[optB88-vdW//rev-vdW-DF2] reaction Ir(C2H4)2(Cp)* → Ir(C2H4)(Cp)* + C2H4* on Ir(211) precovered with 7.7 O per nm², periodic surface cell of 1.82 square nanometres (remark: the same calculation in rev-vdW-DF2 missed its lab check on clean surfaces' barriers): ETS − EIS, with the adsorbed reactant as initial state = 0.79 eV, energy of the activated complex relative to the reactant in the gas phase = -1.40 eV
[rev-vdW-DF2] dissociation step *AlH(CH3)2Cl → *AlH(CH3)Cl + *CH3 on the (110) facet of RuAl terminated by both Al and Ru (remark: this method missed its lab check; only an estimate, as no saddle converged; further bonds break past the saddle): ETS − EIS, with the adsorbed reactant as initial state = 0.05 eV
[optB88-vdW//rev-vdW-DF2] *N2H4 → *NH2NH + *H on Mo(321) predosed with fluorine to 10.8 atoms nm⁻², periodic surface cell of 1.11 square nanometres (remark: the same calculation in rev-vdW-DF2 missed its lab check on clean surfaces' barriers; the layer rearranges into a higher form than its reference, and a lower one may exist): ETS − EIS, with the adsorbed reactant as initial state = 0.92 eV
[optB88-vdW//rev-vdW-DF2] reaction Rh(EtCp)(chd)* → Rh(cyclo[CH2CHCHCHCHCH])(EtCp)* + H* on Rh(111) precovered with 7.6 CO per nm², 1.57 nm² cell, chd: 1,3-cyclohexadiene (remark: the same calculation in rev-vdW-DF2 missed its lab check on clean surfaces' barriers): ETS − EIS, with the adsorbed reactant as initial state = 0.67 eV, ΔETS relative to the clean surface (gas-phase reference for both) = -0.80 eV